{"compound": "Sc₅AuGa₂ intermetallic", "space_group": "I4/mcm", "method": "DFT-r2SCAN", "plasma frequency [eV]": 1.69, "rms Fermi velocity [×10⁵ m/s]": 1.62, "resistivity times mean free path [×10⁻¹⁶ Ω m²]": 30.8, "lowest plasma frequency [eV]": 1.21, "highest plasma frequency [eV]": 1.89, "resistivity times mean free path along best axis [×10⁻¹⁶ Ω m²]": 25.8}
{"compound": "SrLaZn₂ intermetallic", "space_group": "P4/mmm", "method": "DFT-r2SCAN", "plasma frequency [eV]": 4.04, "rms Fermi velocity [×10⁵ m/s]": 5.16, "resistivity times mean free path [×10⁻¹⁶ Ω m²]": 16.3, "lowest plasma frequency [eV]": 2.66, "highest plasma frequency [eV]": 4.58, "resistivity times mean free path along best axis [×10⁻¹⁶ Ω m²]": 12.9}
{"compound": "Co₂Ir intermetallic", "space_group": "Cmcm", "method": "DFT-r2SCAN", "plasma frequency [eV]": 5.31, "rms Fermi velocity [×10⁵ m/s]": 3.91, "resistivity times mean free path [×10⁻¹⁶ Ω m²]": 7.70, "lowest plasma frequency [eV]": 3.91, "highest plasma frequency [eV]": 5.93, "resistivity times mean free path along best axis [×10⁻¹⁶ Ω m²]": 5.94}
{"compound": "hafnium titanium carbide (HfTi₃C₂)", "space_group": "P-3m1", "method": "DFT-r2SCAN", "plasma frequency [eV]": 2.94, "rms Fermi velocity [×10⁵ m/s]": 2.77, "resistivity times mean free path [×10⁻¹⁶ Ω m²]": 16.8, "lowest plasma frequency [eV]": 2.29, "highest plasma frequency [eV]": 3.22, "resistivity times mean free path along best axis [×10⁻¹⁶ Ω m²]": 14.0}
{"compound": "Pd₈GeTe₂", "space_group": "C2/m", "method": "DFT-r2SCAN", "plasma frequency [eV]": 3.53, "rms Fermi velocity [×10⁵ m/s]": 4.61, "resistivity times mean free path [×10⁻¹⁶ Ω m²]": 19.9, "lowest plasma frequency [eV]": 2.74, "highest plasma frequency [eV]": 3.92, "resistivity times mean free path along best axis [×10⁻¹⁶ Ω m²]": 15.8}
{"compound": "Ca3Au3Ga8", "space_group": "C2/m", "method": "DFT-r2SCAN", "plasma frequency [eV]": 4.03, "rms Fermi velocity [×10⁵ m/s]": 6.61, "resistivity times mean free path [×10⁻¹⁶ Ω m²]": 21.0, "lowest plasma frequency [eV]": 3.49, "highest plasma frequency [eV]": 4.87, "resistivity times mean free path along best axis [×10⁻¹⁶ Ω m²]": 14.5}
{"compound": "La₂ScPt₄Zn₃ intermetallic", "space_group": "P-4m2", "method": "DFT-r2SCAN", "plasma frequency [eV]": 3.55, "rms Fermi velocity [×10⁵ m/s]": 4.42, "resistivity times mean free path [×10⁻¹⁶ Ω m²]": 18.5, "lowest plasma frequency [eV]": 2.87, "highest plasma frequency [eV]": 3.84, "resistivity times mean free path along best axis [×10⁻¹⁶ Ω m²]": 15.4}
{"compound": "BaPt₂In₃ intermetallic", "space_group": "C2/m", "method": "DFT-r2SCAN", "plasma frequency [eV]": 3.50, "rms Fermi velocity [×10⁵ m/s]": 5.53, "resistivity times mean free path [×10⁻¹⁶ Ω m²]": 23.4, "lowest plasma frequency [eV]": 2.04, "highest plasma frequency [eV]": 4.88, "resistivity times mean free path along best axis [×10⁻¹⁶ Ω m²]": 12.5}